DFT results

Calculations on CsRu(SO4)2 (R-3) with r2SCAN yield an avg. spin mag. moment per Ru (own + induced) of 1 μB.